At the r²SCAN level, CaCuPtO₄ (space group C2/c) shows an E_form of -1.4 eV atom⁻¹. According to HSE, Cs2IrI2Br4 (space group I4/mmm) has a highest Ir on-site moment magnitude within atom-centered spheres of 0.47 μB. According to r²SCAN, ordered Ta₀.₁Nb₀.₉ (space group P4/mmm) has a Bader partial charge averaged over Ta sites of -0.12 e and a Bader partial charge averaged over Nb sites of 0.01 e. According to r²SCAN, KNaMgH₄ (space group Cmcm) has a mean atoms-in-molecules (AIM) basin volume for K of 20.2 Å³, a mean atoms-in-molecules (AIM) basin volume for Na of 10.7 Å³, a mean atoms-in-molecules (AIM) basin volume for Mg of 5.8 Å³ and a mean atoms-in-molecules (AIM) basin volume for H of 15.2 Å³. According to r²SCAN, Fe₃InSn₂ (space group P6/mmm) has a cell volume per atom of 18 Å^3/atom. At the r²SCAN level, scandium(II) oxide (space group R3̄m) shows an E_form of -3.1 eV atom⁻¹. According to r²SCAN, Hf₂Pt₉Au (space group P4/mmm) has a density of states at the Fermi energy of 0.64 per eV per atom. At the r²SCAN level, CuMg₂O₃ (space group C2/m) shows an elastic tensor component C46 of -22.7 GPa. According to r²SCAN, Y₄Ga₂C (space group I4/mmm) has a reflectance at a wavelength of 450 nm of 48 %, a reflectance at a wavelength of 550 nm of 49 %, a reflectance at a wavelength of 633 nm of 56 % and a reflectance at a wavelength of 650 nm of 56 %. At the r2SCAN+rVV10 level, MnNbTe₂ (space group Cmce) shows an E_form of -0.5 eV atom⁻¹. At the r²SCAN level, RbMgAlH₆ (space group Imma) shows an electron effective mass m* of 0.46 m_e. At the r²SCAN level, Ti₂FeNiIr₂In₂ (space group P4̄m2) shows an E_form of -0.4 eV atom⁻¹.